monoclinic hafnium oxide (space group P21/c), pair made of tin on the hafnium site and lutetium on the hafnium site, ground-state structure at each charge state q
functional: DFT-HSE06
remark: not checked against measurements
acceptor ionization energy (0/-): 0.58 eV
pressure dependence of the (0/-1) level above EV, d(ET − EV)/dP: -9 meV/GPa
d[EC − ε(0/-1)]/dP: 9 meV/GPa

Cl-terminated Si0.5Ge0.5(100)-(2×1) surface with one Cl per dimer atom, etch step (*Si)GeCl3 + Cl(g) → *Si• + GeCl4(g) (Cl• breaking the last Ge-Si back bond, from the Ge side; once the site has reacted with 2 Cl2), one Ge at the site coordinated before the step to Cl at 2.17, 2.17 and 2.17 Å and Si at 2.52 Å, 1.22 nm² simulation cell
functional: rev-vdW-DF2//r2SCAN+rVV10
remark: not checked against measurements; includes the strain of a crowded layer; one random arrangement of the alloy; without the halogen atom's spin-orbit coupling
ΔE_ads before reaction (negative if bound): -0.46 eV
energy change of reaction, separated reactants to products after desorption: -3.19 eV

clean TiC(100) surface, ordered monolayer of the thiol C10H5F17S (R-SH → RS* + ½ H2, R = 1H,1H,2H,2H-perfluorodecyl), Γ = 2.68 molecules nm⁻², 1/cell
functional: rev-vdW-DF2
gauche defect count of the molecular tails: 0 per cell
average number of bonds to the surface: 3 per molecule
S_ads–C_surf bond distance: 1.81 Å
average length of the bonds between the molecule's sulfur and surface titanium: 2.54 Å

a-InZnO (In:Zn = 1:5), O atom (bonded to 4 Zn; 3.56 Å from the defect) at an O vacancy with one H 2.6 Å away (charge +1; as H on metal; the missing O was bonded to 1 In and 3 Zn; the metals nearest to the vacant site are Zn at 2.4 Å, Zn at 2.6 Å, Zn at 2.7 Å, In at 2.9 Å and Zn at 3.1 Å)
functional: HSE06 on r2SCAN geometries
remark: such values missed their lab check; a learned potential made the glass; includes a lasting rearrangement of the glass
¹⁷O QCC (C_Q): 1.49 MHz

alpha-quartz SiO2 (space group P3221), S on O's site next to Zr on Si's site, net spin 0 μB at charge 0 and 1 μB at charge -1
functional: HISS + one-dimensional multiphonon theory with HSE06 coupling
remark: depends on where the coupling is taken; such values missed their lab check badly, and real capture can be far faster
direct multiphonon electron capture cross-section at 300 K, charge state 0: 2.8e-14 cm²

CH3 adsorbed on Si-terminated C54-TiSi2(111) precovered with 1.7 C6H6 per nm², 1.82 nm² cell
functional: optB88-vdW//rev-vdW-DF2
remark: the same calculation in rev-vdW-DF2 missed its lab check on clean surfaces; the clean surface's cell may differ in width
ΔE_ads relative to the clean surface (positive = weaker adsorption): 0.00 eV

zircon-type hafnium silicate, pair made of a vacancy on the oxygen sublattice and boron on the silicon site, charge +1, Cs symmetry, local vibrational mode: the 2nd highest of 3
functional: DFT-r2SCAN
remark: its lab check passed, but had no case like this; may lie within the host's longitudinal optical band
change in harmonic wavenumber when the defect's boron-11 atom is replaced by boron-10: 34.9 cm-1

hydroxyl-terminated wurtzite ZnO(0001) with bridging OH at a surface density of 5.6 nm⁻², C atom (in C4H10In; bonded to 3 H and C; one of 2 alike) of the adsorbed product of the step O-H* + InEt3 → O-InEt2* + C2H6, adsorption density 0.92 nm⁻²
functional: r2SCAN on r2SCAN+rVV10 geometries
remark: the slab has an unscreened polarization field; the product may have lower forms
Bader atomic charge q(C) in the electronic ground state: 0.12 e
Bader charge on core-ionised C, counting the hole's positive charge: -1.11 e
screening electrons gained by the adsorbate with the core hole (Bader count, which overstates charge transfer): 0.11
peak-to-peak variation of the initial-state carbon 1s shift among like atoms: 0.09 eV

Ga2O3 in the amorphous phase, O atom (bonded to 3 Ga; 3.07 Å from the defect) at interstitial H (charge -1; as H on metal; nearest metals Ga at 1.5 Å, Ga at 2.6 Å, Ga at 3.4 Å, Ga at 3.4 Å and Ga at 3.5 Å)
functional: LAK on r2SCAN geometries
remark: such values missed their lab check; a learned potential made the glass; usually not the lowest form at this charge
¹⁷O QCC (C_Q): 5.75 MHz

the gas-phase ion-pair formation e⁻ + As(NH2)(OtBu)2 → As(NH2)(OtBu)⁺ + OtBu⁻ + e⁻
functional: r2SCAN-D4//ωB97X-D3(BJ)
remark: not checked against measurements
minimum energy thermochemically required for the reaction at 0 K: 7.66 eV

outward diffusion of N at the stepped Ru(10-15) surface, the most weakly bound atom of an adsorbed layer of 9.9 N atoms/nm² (10 per cell), with the others left on the surface, from its most stable site 2.15 to 4.3 Å deep to that up to 2.15 Å deep
functional: BEEF-vdW on rescaled rev-vdW-DF2 geometries
remark: not checked against measurements
overall activation energy (no ZPE): 0.94 eV

In2O3 in the amorphous phase, In atom (bonded to 6 O; 3.75 Å from the defect) at an O vacancy holding two H (charge +2; as one H on metal and a hydroxyl; the missing O was bonded to 4 In; nearest metals In at 2.1 Å, In at 2.1 Å, In at 2.4 Å, In at 2.6 Å and In at 3.5 Å)
functional: DFT-r2SCAN
remark: not checked against measurements; a learned potential made the glass; without the cell's charged background, about 0.2 eV higher per unit of positive charge; with the core hole its sign may differ
initial-state In 1s core-level binding energy shift relative to the In average in the defect-free film: 0.29 eV
initial-state In 1s core-level shift (CLS) from the same atom's binding energy in the pristine structure: 0.00 eV

initially clean, unterminated 4H-SiC(11-20) after adsorbing 22.4 nm⁻² of F, 1.07 nm² supercell
functional: HSE06//r2SCAN+rVV10
remark: a rebuilt layer, which a real surface needn't reach; r2SCAN+rVV10 missed its lab check on level shifts
modification-induced vacuum level shift, measured against the potential deep inside the slab: 1.78 eV

amorphous SiO2 between Ru(0001) electrodes with 1.1 more O per nm², added Nb atom (bonded to 4 O at 1.80 to 1.98 Å; 2.5 Å into the amorphous SiO2 from the electrode's outer plane) at Nb on Si's site (2.5 Å into the amorphous SiO2 from the electrode's outer plane) in a stack
functional: LAK ΔSCF on r2SCAN geometries
remark: atoms' shifts narrowly missed their lab check; one small model of the interface; a final state screened by an electron from the metal, up to 1 eV under the poorly screened one; the oxide's binding energies are probably too high
ΔEB(Nb 3d) relative to NbF5 vapor (solid referred to the Fermi level, vapor to the vacuum level): -11.78 eV

AlH(CH3) adsorbed on Al-terminated Al3Ti(110) precovered with 15.0 F per nm², supercell area of 1.4 nm²
functional: optB88-vdW//rev-vdW-DF2
remark: the same calculation in rev-vdW-DF2 missed its lab check on clean surfaces; the surface itself rearranges; the layer has a lower arrangement that the search missed; may include a further rebuilding of the surface
ΔE_form with Al(s) and CH4(g) as reference states: -0.47 eV

single F atom interacting with a perfect free-standing monolayer of 1H-MoS2, at the point of landing
functional: HSE06-D3(BJ) on r2SCAN+rVV10 geometries
net spin moment: 1 Bohr magnetons
calculated E_gap(Γ) for a sheet supercell of 81 atoms: 1.44 eV

anatase (titanium dioxide), scandium on the titanium site, charge 0, spin 1/2, about C2v symmetry, nucleus: Sc with 6 O at 2.03 to 2.24 Å, part of the defect, 2.24 Å from the atom with the most spin
functional: PBEsol on HSE06 geometries
remark: transition-metal guests' couplings missed their lab check; a lower, rearranged state exists
isotropic ⁴⁵Sc hyperfine coupling constant A_iso: -7.91 MHz
axial ⁴⁵Sc HFC parameter b (A∥ = A_iso + 2b): -0.19 MHz

aqueous cleavage of the Si-C bond of Si(OH)-CH2 at a corner of the cage Si4(CH2)6, whose other corners bear H (a cluster model of SiC) by water, 3 additional explicit waters, pure water, dissociative mechanism
functional: ωB97M-V/SMD//B3LYP-D4
remark: this method missed its lab check
gas-phase electronic term ΔE‡_gas of the Gibbs energy of activation at 25 °C: 167.8 kJ mol⁻¹
ΔΔG‡_solv (continuum model, 25 °C): -1.6 kJ mol⁻¹
ZPE correction to the activation free energy at 25 °C: -4.7 kJ mol⁻¹
thermal enthalpy term in the activation free energy at 25 °C: -1.5 kJ mol⁻¹
entropy correction (-TΔS) to the Gibbs activation energy at 25 °C: 48.5 kJ mol⁻¹

ZrB2 (space group P6/mmm), cleavage on the (10-11) plane, AlB2-type structure, cut between atomic planes 1.45 Å apart, with B outermost on both sides
functional: DFT-r2SCAN
broken-bond density: 49.2 per nm²
elastic stiffness C′_33 (x′_3 along the plane normal): 584 GPa

bare W(110), C atom (bonded to 3 H and Al) of intact adsorbed AlMe2(OiPr), coverage 0.88 per nm²
functional: RPBE ΔSCF on r2SCAN+rVV10 geometries
remark: not checked against measurements; at best metastable, as a reacted form is lower
C 1s core-level shift vs. C bonded to 3 H and Al in gaseous AlMe2(OiPr) (adsorbate-free surface work function added): -1.39 eV

Co(acac)3 adsorbed on Co/Si-terminated CoSi(100) precovered with 2.6 CH3 per nm², 1.56 nm² cell, acac: acetylacetonate
functional: rev-vdW-DF2
shortest C–Co bond length between adsorbate and surface: 2.07 Å
shortest O–Si bond length between adsorbate and surface: 1.79 Å
shortest O–Co bond length between adsorbate and surface: 2.04 Å
d_max(C-C) within the adsorbate: 1.51 Å
maximum Co–O bond distance in the adsorbate: 1.94 Å
maximum C–O bond distance in the adsorbate: 1.44 Å

(NH2 + H)/Si(100)-(2×1) (one pair per dimer, all NH2 on one side of the row), C atom (in C2H4; bonded to 2 H and C, and to Si of the surface; one of 2 alike) of reacted C2H4 (inserted into a surface Si-Si bond), adsorption density 0.85 nm⁻²
functional: PBEsol ΔSCF on r2SCAN+rVV10 geometries
remark: other products may be lower
C 1s BE (vs. E_vac of the adsorbate-free surface, one-point calibration to experiment): 288.40 eV

GaP (space group F-43m) doped with Sn to 1.5×10²¹ cm⁻³ (6.25% substitution of Ga), periodically repeated neutral dopants, lattice constants fixed at the undoped r2SCAN values, no SOC
functional: LAK on r2SCAN geometries
remark: not checked against measurements
number of free electrons donated by each dopant atom: 1

alpha-alumina (space group R-3c), manganese on the aluminum site, net magnetization 4 μB (q = 0), 5 μB (q = -1)
functional: HISS
mass-weighted displacement ΔQ between charge states 0 and -1: 2.04 amu^½ Å
largest single-atom relaxation between charge states 0 and -1: 0.18 Å